Computed values

* InGaZnO$_{4}$ quenched into the amorphous state at 3 K ps⁻¹, In atom (neighbours O at 2.05, 2.10, 2.12, 2.15 and 2.25 Å; nearest metal Ga at 3.02 Å; 2.12 Å from the defect) at an O vacancy (charge +2; the missing O was bonded to 1 In, 1 Ga and 2 Zn; nearest metals Ga at 1.9 Å, In at 2.1 Å, Zn at 2.5 Å, Zn at 2.5 Å and In at 3.7 Å): r2SCAN (remark: not checked against measurements; a learned potential made the glass; without the cell's charged background, about 0.2 eV higher per unit of positive charge; with the core hole its sign may differ) initial-state In 1s binding-energy shift (relative to its element's mean in the defect-free film) 0.26 eV, initial-state In 1s binding-energy shift (relative to the same atom without the defect) 0.66 eV
* amorphous indium zinc oxide with an atomic In:Zn ratio of 1:1, In atom (bonded to 5 O; 3.98 Å from the defect) at interstitial H (charge -1; as H on metal; nearest metals In at 1.8 Å, Zn at 2.3 Å, Zn at 2.7 Å, Zn at 2.9 Å and Zn at 3.0 Å): r2SCAN (remark: not checked against measurements; a learned potential made the glass; usually not the lowest form at this charge; includes a lasting rearrangement of the glass; without the cell's charged background, about 0.2 eV higher per unit of positive charge; with the core hole its sign may differ) initial-state In 1s binding-energy shift (relative to its element's mean in the defect-free film) 0.14 eV, initial-state In 1s binding-energy shift (relative to the same atom without the defect) 0.07 eV
* amorphous In-Ga-Zn oxide (In:Ga:Zn = 2:1:1), In atom (bonded to 5 O; to 6 O without the defect; 2.59 Å from the defect) at interstitial H (charge -1; as a hydroxyl; nearest metals In at 2.5 Å, Zn at 2.6 Å, Ga at 2.6 Å, In at 2.6 Å and In at 3.0 Å): r2SCAN (remark: not checked against measurements; a learned potential made the glass; it may ionize in a larger cell; metals trap two of the electrons, and in HSE06 such forms are almost never as stable as charge +1; includes a lasting rearrangement of the glass; without the cell's charged background, about 0.2 eV higher per unit of positive charge; with the core hole its sign may differ) initial-state In 1s binding-energy shift (relative to its element's mean in the defect-free film) 0.17 eV, initial-state In 1s binding-energy shift (relative to the same atom without the defect) -0.02 eV
* amorphous In$_{2}$O$_{3}$, In atom (bonded to 6 O; 3.69 Å from the defect) at interstitial H (charge -1; as a hydroxyl; nearest metals In at 2.7 Å, In at 2.9 Å, In at 2.9 Å, In at 3.0 Å and In at 3.2 Å): r2SCAN (remark: not checked against measurements; a learned potential made the glass; the structure isn't a minimum in HSE06; it may ionize in a larger cell; metals trap two of the electrons, and in HSE06 such forms are almost never as stable as charge +1; includes a lasting rearrangement of the glass; without the cell's charged background, about 0.2 eV higher per unit of positive charge; with the core hole its sign may differ) initial-state In 1s binding-energy shift (relative to its element's mean in the defect-free film) -0.47 eV, initial-state In 1s binding-energy shift (relative to the same atom without the defect) -0.33 eV